Relaxed structures from a DFT study of Pb on Ge's site at the Lomer edge dislocation in Ge (Fd-3m)

They can include metastable forms and reference structures, such as a clean host or a free molecule. Learned potentials proposed many of the starting structures, and made any amorphous part.

The defect in the dipole's cell (Ge559Pb, charge -2), relaxed in r2SCAN:
560
Lattice="19.962 -20.1924 -2.0262 19.9653 20.1924 1.9898 0 0 16.0607" pbc="T T T"
Ge 20.055 -18.034 -0.017
Ge 22.158 -16.588 -0.019
Ge 18.182 -16.541 -0.013
Ge 20.496 -12.268 -0.016
Ge 24.502 -12.283 -0.015
Ge 16.589 -12.209 -0.013
Ge 12.659 -12.082 -0.011
Ge 26.566 -10.864 -0.014
Ge 10.643 -10.76 -0.009
Ge 14.664 -10.761 -0.012
Ge 18.564 -10.792 -0.014
Ge 22.507 -10.823 -0.018
Ge 8.647 -6.768 -0.008
Ge 12.647 -6.766 -0.011
Ge 16.527 -6.603 -0.013
Ge 20.406 -6.494 -0.017
Ge 24.434 -6.458 -0.022
Ge 28.556 -6.306 -0.029
Ge 32.656 -6.302 -0.036
Ge 10.646 -5.471 -0.009
Ge 6.781 -5.26 -0.007
Ge 14.513 -5.26 -0.011
Ge 18.369 -5.056 -0.015
Ge 22.347 -5.035 -0.019
Ge 26.401 -4.956 -0.02
Ge 34.814 -4.955 -0.032
Ge 30.606 -4.755 -0.002
Ge 9.402 -1.306 -0.008
Ge 11.896 -1.305 -0.009
Ge 5.636 -0.82 -0.004
Ge 15.662 -0.82 -0.014
Ge 1.607 -0.745 0
Ge 19.684 -0.749 -0.017
Ge 23.711 -0.695 -0.018
Ge 37.499 -0.69 -0.035
Ge 27.791 -0.528 -0.006
Ge 33.418 -0.526 -0.013
Ge 19.685 -19.441 1.99
Ge 22.34 -15.158 1.991
Ge 18.366 -15.123 1.993
Ge 20.403 -13.693 1.991
Ge 24.43 -13.743 1.991
Ge 16.521 -13.58 1.995
Ge 10.645 -9.422 1.998
Ge 14.666 -9.419 1.995
Ge 18.567 -9.395 1.993
Ge 22.51 -9.37 1.989
Ge 26.577 -9.348 1.983
Ge 30.607 -9.334 1.978
Ge 8.63 -8.1 2
Ge 12.659 -8.098 1.997
Ge 16.593 -7.975 1.994
Ge 20.5 -7.921 1.991
Ge 24.512 -7.921 1.987
Ge 28.587 -7.823 1.979
Ge 10.649 -4.169 1.999
Ge 6.869 -3.898 2
Ge 14.43 -3.896 1.996
Ge 18.186 -3.64 1.992
Ge 22.161 -3.605 1.989
Ge 26.263 -3.496 1.985
Ge 34.949 -3.491 1.976
Ge 30.606 -3.236 1.999
Ge 8.874 -2.595 1.999
Ge 12.423 -2.596 1.998
Ge 5.187 -2.217 2.003
Ge 16.113 -2.215 1.994
Ge 20.063 -2.15 1.991
Ge 24.07 -2.108 1.989
Ge 37.146 -2.107 1.971
Ge 28.228 -1.962 1.986
Ge 32.981 -1.961 1.978
Ge 8.278 1.973 2.002
Ge 13.019 1.973 1.996
Ge 4.111 2.114 2.008
Ge 17.179 2.114 1.99
Ge 21.188 2.157 1.989
Ge 25.131 2.232 1.991
Ge 36.076 2.234 1.981
Ge 28.832 2.608 1.982
Ge 32.378 2.608 1.981
Ge 10.649 3.243 1.999
Ge 6.306 3.497 2.004
Ge 14.988 3.502 1.994
Ge 19.09 3.61 1.991
Ge 23.061 3.652 1.989
Ge 26.822 3.906 1.983
Ge 34.385 3.908 1.979
Ge 30.605 4.182 1.983
Ge 8.624 7.822 2.002
Ge 12.667 7.824 1.998
Ge 16.749 7.914 1.997
Ge 20.755 7.927 1.987
Ge 24.662 7.984 1.985
Ge 28.594 8.109 1.982
Ge 10.646 9.335 1.999
Ge 14.686 9.332 2.005
Ge 18.745 9.373 1.99
Ge 22.688 9.402 1.986
Ge 26.587 9.43 1.984
Ge 24.733 13.589 1.984
Ge 16.822 13.74 1.992
Ge 20.854 13.702 1.988
Ge 22.892 15.137 1.986
Ge 18.912 15.16 1.989
Ge 20.053 -18.036 3.998
Ge 22.155 -16.592 3.996
Ge 18.182 -16.541 3.997
Ge 20.498 -12.267 4
Ge 24.51 -12.273 3.995
Ge 16.59 -12.208 4.002
Ge 12.659 -12.082 4.005
Ge 10.643 -10.76 4.006
Ge 14.665 -10.761 4.003
Ge 18.565 -10.791 4.001
Ge 22.51 -10.821 3.997
Ge 26.578 -10.847 3.992
Ge 8.647 -6.768 4.008
Ge 12.647 -6.766 4.004
Ge 16.528 -6.603 4.002
Ge 20.407 -6.494 3.999
Ge 24.436 -6.457 3.993
Ge 28.559 -6.309 3.989
Ge 32.654 -6.307 3.985
Ge 10.646 -5.471 4.006
Ge 6.781 -5.261 4.008
Ge 14.514 -5.26 4.004
Ge 18.37 -5.057 4.001
Ge 22.348 -5.035 3.997
Ge 26.404 -4.956 3.992
Ge 34.811 -4.954 3.981
Ge 30.606 -4.771 3.987
Ge 9.402 -1.306 4.007
Ge 11.896 -1.305 4.005
Ge 5.635 -0.821 4.011
Ge 15.663 -0.82 4.001
Ge 1.605 -0.746 4.014
Ge 19.687 -0.749 3.998
Ge 23.714 -0.696 3.996
Ge 37.496 -0.691 3.979
Ge 27.814 -0.549 3.991
Ge 33.394 -0.546 3.984
Ge 7.865 0.557 4.009
Ge 13.434 0.56 4.003
Ge 3.76 0.697 4.014
Ge 17.536 0.703 3.998
Ge 21.564 0.755 3.996
Ge 25.584 0.831 3.993
Ge 35.625 0.832 3.982
Ge 29.356 1.313 3.988
Ge 31.852 1.315 3.987
Ge 10.647 4.776 4.008
Ge 6.443 4.957 4.013
Ge 14.849 4.959 4.002
Ge 18.907 5.037 3.999
Ge 22.88 5.069 3.994
Ge 26.74 5.27 3.99
Ge 34.472 5.271 3.986
Ge 30.607 5.486 3.988
Ge 8.6 6.309 4.01
Ge 12.694 6.311 4.005
Ge 16.82 6.455 4.004
Ge 20.844 6.502 3.996
Ge 24.725 6.612 3.992
Ge 28.605 6.778 3.99
Ge 32.608 6.78 3.986
Ge 14.676 10.849 4.001
Ge 18.745 10.826 3.997
Ge 22.689 10.799 3.993
Ge 26.589 10.771 3.991
Ge 24.663 12.217 3.992
Ge 16.742 12.275 4
Ge 20.756 12.274 3.995
Ge 12.665 12.372 4
Ge 19.097 16.593 3.998
Ge 23.078 16.554 3.995
Ge 21.2 18.041 3.996
Ge 19.687 -19.442 6.005
Ge 22.34 -15.158 6.002
Ge 18.363 -15.127 6.008
Ge 20.401 -13.696 6.005
Ge 24.43 -13.743 5.997
Ge 16.521 -13.581 6.009
Ge 10.645 -9.422 6.014
Ge 14.666 -9.42 6.011
Ge 18.567 -9.395 6.009
Ge 22.51 -9.37 6.004
Ge 26.577 -9.347 6
Ge 30.607 -9.335 5.996
Ge 8.63 -8.1 6.016
Ge 12.659 -8.099 6.012
Ge 16.593 -7.975 6.01
Ge 20.5 -7.921 6.007
Ge 24.512 -7.921 6.002
Ge 28.587 -7.822 5.999
Ge 10.648 -4.169 6.014
Ge 6.869 -3.898 6.016
Ge 14.43 -3.896 6.011
Ge 18.187 -3.64 6.007
Ge 22.162 -3.605 6.003
Ge 26.263 -3.496 5.998
Ge 34.949 -3.491 5.988
Ge 30.604 -3.235 5.976
Ge 8.874 -2.595 6.014
Ge 12.423 -2.596 6.013
Ge 5.187 -2.217 6.018
Ge 16.114 -2.215 6.009
Ge 20.063 -2.15 6.006
Ge 24.071 -2.108 6.004
Ge 37.146 -2.107 5.986
Ge 28.228 -1.962 5.996
Ge 32.981 -1.961 5.989
Ge 8.278 1.971 6.017
Ge 13.019 1.972 6.011
Ge 4.11 2.113 6.022
Ge 17.18 2.113 6.004
Ge 21.19 2.155 6.003
Ge 25.132 2.231 5.994
Ge 36.076 2.234 5.984
Ge 28.832 2.608 5.994
Ge 32.378 2.607 5.993
Ge 10.649 3.241 6.014
Ge 6.306 3.496 6.018
Ge 14.988 3.501 6.009
Ge 19.092 3.606 6.005
Ge 23.061 3.652 6
Ge 26.823 3.905 5.997
Ge 34.385 3.907 5.992
Ge 30.605 4.182 5.993
Ge 8.626 7.826 6.016
Ge 12.666 7.828 6.011
Ge 16.741 7.923 6.007
Ge 20.753 7.928 6.003
Ge 24.66 7.984 6
Ge 28.593 8.11 5.998
Ge 10.646 9.339 6.013
Ge 14.675 9.35 6.01
Ge 18.742 9.375 6.005
Ge 22.686 9.403 6.001
Ge 26.586 9.43 5.999
Ge 24.732 13.589 5.999
Ge 16.82 13.741 6.008
Ge 20.852 13.702 6.003
Ge 22.891 15.136 6.001
Ge 18.911 15.16 6.005
Ge 20.054 -18.035 8.013
Ge 22.157 -16.589 8.01
Ge 18.178 -16.544 8.014
Ge 20.496 -12.269 8.014
Ge 24.502 -12.283 8.004
Ge 16.589 -12.209 8.017
Ge 12.658 -12.084 8.019
Ge 26.566 -10.864 7.996
Ge 10.643 -10.761 8.021
Ge 14.663 -10.762 8.018
Ge 18.563 -10.792 8.015
Ge 22.507 -10.823 8.01
Ge 8.647 -6.768 8.023
Ge 12.647 -6.766 8.02
Ge 16.528 -6.602 8.018
Ge 20.406 -6.494 8.014
Ge 24.434 -6.458 8.009
Ge 28.556 -6.306 8.008
Ge 32.656 -6.302 8.002
Ge 10.646 -5.471 8.021
Ge 6.781 -5.26 8.023
Ge 14.513 -5.26 8.019
Ge 18.369 -5.056 8.016
Ge 22.347 -5.035 8.012
Ge 26.401 -4.957 8.005
Ge 34.814 -4.954 7.994
Ge 30.605 -4.754 7.977
Ge 9.402 -1.306 8.022
Ge 11.896 -1.305 8.02
Ge 5.636 -0.821 8.026
Ge 15.662 -0.82 8.016
Ge 1.607 -0.745 8.029
Ge 19.685 -0.749 8.013
Ge 23.712 -0.696 8.011
Ge 37.499 -0.691 7.994
Ge 27.792 -0.529 7.988
Ge 33.419 -0.525 7.98
Ge 7.865 0.558 8.025
Ge 13.434 0.56 8.018
Ge 3.761 0.698 8.03
Ge 17.535 0.703 8.012
Ge 21.562 0.754 8.011
Ge 25.574 0.84 7.999
Ge 35.636 0.842 7.988
Ge 29.356 1.314 8
Ge 31.853 1.316 7.999
Ge 10.647 4.776 8.021
Ge 6.442 4.957 8.026
Ge 14.849 4.959 8.015
Ge 18.907 5.037 8.01
Ge 22.883 5.065 8.009
Ge 26.74 5.269 8.004
Ge 34.473 5.27 8
Ge 30.607 5.482 8.002
Ge 8.6 6.309 8.022
Ge 12.694 6.312 8.018
Ge 16.821 6.455 8.011
Ge 20.846 6.5 8.01
Ge 24.726 6.611 8.006
Ge 28.606 6.776 8.004
Ge 32.607 6.777 8.001
Ge 14.676 10.849 8.018
Ge 18.745 10.826 8.012
Ge 22.689 10.799 8.009
Ge 26.589 10.771 8.007
Ge 24.663 12.217 8.007
Ge 16.743 12.275 8.014
Ge 20.756 12.274 8.01
Ge 12.665 12.371 8.021
Ge 19.097 16.593 8.013
Ge 23.078 16.554 8.009
Ge 21.2 18.041 8.011
Ge 30.606 -3.092 9.867
Ge 19.684 -19.44 10.02
Ge 22.341 -15.157 10.019
Ge 18.363 -15.127 10.023
Ge 20.401 -13.695 10.021
Ge 24.431 -13.741 10.016
Ge 16.52 -13.582 10.025
Ge 10.645 -9.423 10.028
Ge 14.665 -9.421 10.025
Ge 18.564 -9.397 10.023
Ge 22.505 -9.372 10.018
Ge 26.559 -9.372 9.999
Ge 30.607 -9.341 10.011
Ge 8.63 -8.1 10.03
Ge 12.659 -8.099 10.027
Ge 16.591 -7.976 10.025
Ge 20.496 -7.921 10.022
Ge 24.506 -7.923 10.016
Ge 28.558 -7.859 9.994
Ge 10.649 -4.168 10.029
Ge 6.87 -3.898 10.031
Ge 14.43 -3.896 10.027
Ge 18.185 -3.639 10.023
Ge 22.16 -3.604 10.018
Ge 26.264 -3.499 10.012
Ge 34.946 -3.494 10.002
Ge 8.875 -2.594 10.029
Ge 12.423 -2.595 10.028
Ge 5.187 -2.216 10.033
Ge 16.113 -2.214 10.024
Ge 20.062 -2.149 10.021
Ge 24.072 -2.108 10.019
Ge 37.144 -2.107 10.001
Ge 28.212 -1.931 9.987
Ge 32.998 -1.928 9.977
Ge 8.278 1.972 10.032
Ge 13.02 1.972 10.025
Ge 4.11 2.114 10.038
Ge 17.18 2.114 10.019
Ge 21.189 2.157 10.018
Ge 25.137 2.227 10.014
Ge 36.071 2.228 10.005
Ge 28.832 2.606 10.008
Ge 32.378 2.605 10.007
Ge 10.649 3.242 10.029
Ge 6.306 3.497 10.033
Ge 14.989 3.502 10.023
Ge 19.091 3.609 10.02
Ge 23.064 3.649 10.017
Ge 26.823 3.905 10.011
Ge 34.385 3.907 10.007
Ge 30.605 4.18 10.009
Ge 8.624 7.822 10.029
Ge 12.667 7.824 10.025
Ge 16.749 7.914 10.016
Ge 20.755 7.926 10.017
Ge 24.662 7.983 10.014
Ge 28.594 8.107 10.012
Ge 10.646 9.335 10.028
Ge 14.686 9.333 10.015
Ge 18.745 9.373 10.018
Ge 22.688 9.402 10.015
Ge 26.587 9.429 10.014
Ge 24.733 13.589 10.015
Ge 16.822 13.74 10.023
Ge 20.854 13.702 10.018
Ge 22.892 15.137 10.016
Ge 18.912 15.16 10.02
Ge 20.054 -18.034 12.028
Ge 22.157 -16.589 12.026
Ge 18.178 -16.544 12.03
Ge 20.496 -12.268 12.029
Ge 24.507 -12.277 12.025
Ge 16.589 -12.209 12.032
Ge 12.658 -12.084 12.034
Ge 26.573 -10.854 12.022
Ge 10.643 -10.761 12.036
Ge 14.664 -10.762 12.033
Ge 18.564 -10.792 12.031
Ge 22.508 -10.823 12.027
Ge 8.649 -6.768 12.038
Ge 12.645 -6.767 12.034
Ge 16.521 -6.603 12.033
Ge 20.39 -6.495 12.029
Ge 24.399 -6.459 12.024
Ge 28.422 -6.412 12.02
Ge 32.794 -6.412 12.014
Ge 10.646 -5.471 12.037
Ge 6.785 -5.26 12.038
Ge 14.51 -5.26 12.034
Ge 18.36 -5.056 12.031
Ge 22.325 -5.035 12.027
Ge 26.357 -4.965 12.023
Ge 34.86 -4.964 12.012
Pb 30.61 -4.749 12.02
Ge 9.402 -1.306 12.037
Ge 11.897 -1.304 12.036
Ge 5.635 -0.82 12.042
Ge 15.663 -0.82 12.032
Ge 1.605 -0.745 12.045
Ge 19.687 -0.749 12.028
Ge 23.715 -0.696 12.026
Ge 37.494 -0.691 12.009
Ge 27.817 -0.543 12.021
Ge 33.39 -0.541 12.014
Ge 7.865 0.558 12.04
Ge 13.434 0.561 12.034
Ge 3.759 0.698 12.045
Ge 17.537 0.703 12.028
Ge 21.564 0.756 12.026
Ge 25.585 0.831 12.023
Ge 35.623 0.832 12.013
Ge 29.357 1.319 12.018
Ge 31.851 1.321 12.017
Ge 10.647 4.776 12.036
Ge 6.442 4.957 12.041
Ge 14.849 4.959 12.031
Ge 18.906 5.038 12.027
Ge 22.883 5.065 12.024
Ge 26.74 5.267 12.02
Ge 34.472 5.268 12.016
Ge 30.607 5.481 12.018
Ge 8.599 6.309 12.038
Ge 12.695 6.312 12.033
Ge 16.819 6.457 12.029
Ge 20.846 6.5 12.025
Ge 24.726 6.61 12.022
Ge 28.606 6.775 12.02
Ge 32.607 6.777 12.016
Ge 14.694 10.825 12.018
Ge 18.75 10.824 12.026
Ge 22.692 10.797 12.023
Ge 26.59 10.77 12.021
Ge 24.665 12.217 12.022
Ge 12.693 12.335 12.015
Ge 16.749 12.272 12.028
Ge 20.76 12.274 12.025
Ge 19.099 16.594 12.028
Ge 23.079 16.554 12.025
Ge 21.201 18.042 12.026
Ge 19.688 -19.44 14.036
Ge 22.341 -15.157 14.035
Ge 18.363 -15.127 14.038
Ge 20.401 -13.695 14.036
Ge 24.431 -13.741 14.032
Ge 16.521 -13.581 14.04
Ge 10.645 -9.423 14.044
Ge 14.665 -9.42 14.041
Ge 18.564 -9.397 14.039
Ge 22.506 -9.372 14.036
Ge 26.559 -9.372 14.045
Ge 30.606 -9.341 14.024
Ge 8.63 -8.1 14.046
Ge 12.659 -8.099 14.042
Ge 16.591 -7.976 14.04
Ge 20.496 -7.921 14.037
Ge 24.506 -7.923 14.033
Ge 28.558 -7.859 14.045
Ge 10.648 -4.168 14.044
Ge 6.87 -3.898 14.046
Ge 14.43 -3.896 14.042
Ge 18.185 -3.639 14.038
Ge 22.159 -3.604 14.034
Ge 26.264 -3.498 14.033
Ge 34.946 -3.494 14.023
Ge 8.874 -2.594 14.045
Ge 12.422 -2.595 14.043
Ge 5.187 -2.216 14.049
Ge 16.113 -2.214 14.04
Ge 20.062 -2.149 14.037
Ge 24.072 -2.107 14.035
Ge 37.143 -2.107 14.017
Ge 32.997 -1.929 14.05
Ge 8.278 1.973 14.048
Ge 13.019 1.973 14.041
Ge 17.18 2.114 14.035
Ge 21.189 2.157 14.034
Ge 25.136 2.227 14.031
Ge 36.071 2.228 14.021
Ge 28.831 2.607 14.029
Ge 32.378 2.605 14.027
Ge 10.649 3.243 14.044
Ge 6.306 3.497 14.049
Ge 14.988 3.502 14.039
Ge 19.091 3.609 14.036
Ge 23.064 3.649 14.032
Ge 26.823 3.905 14.029
Ge 34.385 3.907 14.024
Ge 30.605 4.18 14.027
Ge 8.624 7.823 14.046
Ge 12.668 7.824 14.042
Ge 16.745 7.919 14.037
Ge 20.755 7.926 14.032
Ge 24.661 7.983 14.03
Ge 28.594 8.108 14.027
Ge 10.646 9.332 14.044
Ge 14.68 9.341 14.04
Ge 18.744 9.373 14.035
Ge 22.688 9.402 14.031
Ge 26.587 9.429 14.029
Ge 24.739 13.588 14.03
Ge 16.859 13.738 14.037
Ge 20.87 13.7 14.034
Ge 22.902 15.137 14.032
Ge 18.935 15.16 14.035
Ge 28.21 -1.928 14.056
Ge 4.11 2.114 14.053
Ge 30.604 -3.09 14.171
Ge 13.433 0.561 16.049
Ge 17.535 0.703 16.043
Ge 21.561 0.755 16.042
Ge 25.573 0.841 16.047
Ge 35.636 0.842 16.037
Ge 29.356 1.315 16.037
Ge 31.853 1.316 16.035
Ge 14.849 4.959 16.047
Ge 18.906 5.039 16.043
Ge 22.883 5.066 16.039
Ge 26.74 5.269 16.036
Ge 34.473 5.27 16.032
Ge 30.607 5.482 16.034
Ge 12.695 6.312 16.05
Ge 16.819 6.457 16.046
Ge 20.846 6.5 16.041
Ge 24.725 6.611 16.037
Ge 28.606 6.776 16.036
Ge 32.607 6.778 16.032
Ge 18.75 10.824 16.044
Ge 22.692 10.797 16.039
Ge 26.59 10.771 16.037
Ge 24.665 12.217 16.037
Ge 16.75 12.272 16.046
Ge 20.761 12.274 16.04
Ge 19.098 16.594 16.044
Ge 23.079 16.554 16.04
Ge 21.201 18.042 16.042
Ge 7.865 0.558 16.055
Ge 3.76 0.698 16.061
Ge 10.647 4.776 16.052
Ge 6.442 4.958 16.058
Ge 8.599 6.309 16.055
Ge 14.696 10.823 16.063
Ge 12.695 12.333 16.068
